Computed values

We ran r2SCAN+D3 on monoclinic Sb6O13 in Cm, monoclinic and found that its density is 5.62 g/cm³ and its energy above competing phases is 51 meV/atom.